Calculated properties

amorphous Fe60Y25Si8B7 by r2SCAN meta-GGA (remark: a learned potential made the glass; the density missed its lab check) -> mean coordination by solid-angle shells 11.585, mean bond length by solid-angle shells 2.792 Å
amorphous Co82Nb11Y7 by r2SCAN meta-GGA (remark: a learned potential made the glass; the density missed its lab check) -> mean coordination by solid-angle shells 12.270, mean bond length by solid-angle shells 2.626 Å